First-principles data

Task: estimate the DFT (PBEsol) result for CaPPt (space group No. 194).
Answer: volume 19.6 Å³/atom